Simulation summary

crystal	space group	method	E_f [eV/atom]
rhombohedral CrMo2Se2S4	R3m, no. 160	r²SCAN+rVV10	-0.83
rhombohedral ordered GeTe0.5Se0.5	R3m, no. 160	r²SCAN+rVV10	-0.07
cubic Mn6ZnGaN2	Fm-3m, no. 225	r²SCAN	-0.39
monoclinic OsPS	P21/c, no. 14	r²SCAN	-0.57
LaTmO3	Pnma	r²SCAN	-3.85
hexagonal BaCa2In6O12	P-6, no. 174	r²SCAN	-2.24
triclinic GeV2O6	P-1, no. 2	r²SCAN+U	-2.22
monoclinic SrCr(AsO4)2	C2/m, no. 12	r²SCAN+U	-2.00
tetragonal Ti2CuSb3	P-4m2, no. 115	r²SCAN	-0.33
tetragonal SrAg2O2	I41/amd, no. 141	r²SCAN	-1.28
monoclinic Ba2ZnBiP	P21/m, no. 11	r²SCAN+rVV10	-1.03
hexagonal Zr6RuTe2	P-62m, no. 189	r²SCAN	-0.66
monoclinic K4Fe2O5	P21/c, no. 14	r²SCAN+U	-1.72
SrAl2Ge2O8	P-3	r²SCAN	-2.67
monoclinic Ba5B4O10F2	C2/c, no. 15	r²SCAN	-3.16
orthorhombic NbPSe	Immm, no. 71	r²SCAN	-0.83